Computed values

r2SCAN+rVV10 predicts that Ba2HgSe3 (barium mercury selenide) (space group Pnma) has a volume of 31 Å³/atom.
r2SCAN+rVV10 predicts that Pb2Ag2Te2Se (space group R-3m) has a volume of 28 Å³/atom.